Simulation summary

Ag2BeGeS4 in I-4, valence-band holes by r2SCAN + spin-orbit coupling → maximum power factor per unit relaxation time (PF/τ) at 300 K 38 ×10¹⁰ W/(m K² s), maximum power factor per unit relaxation time (PF/τ) at 600 K 54 ×10¹⁰ W/(m K² s), maximum power factor per unit relaxation time (PF/τ) at 900 K 57 ×10¹⁰ W/(m K² s)
Cs2PdC2 in P-3m1, free carriers (electrons) by r2SCAN + spin-orbit coupling → thermopower S with 1e+18 carriers/cm³ at 900 K -723 uV/K, thermopower S with 1e+19 carriers/cm³ at 900 K -525 uV/K, thermopower S with 1e+20 carriers/cm³ at 900 K -330 uV/K, thermopower S with 1e+21 carriers/cm³ at 900 K -148 uV/K
Ca2AlRhO5 in Cmc2_1 by r2SCAN meta-GGA → wavenumber of the highest-lying longitudinal polar phonon 803 cm^-1
alpha-Ta2C in P-3m1, electrons by HSE06 + spin-orbit coupling → thermopower S with 1e+18 carriers/cm³ at 600 K -60 uV/K, thermopower S with 1e+19 carriers/cm³ at 600 K -60 uV/K, thermopower S with 1e+20 carriers/cm³ at 600 K -59 uV/K, thermopower S with 1e+21 carriers/cm³ at 600 K -52 uV/K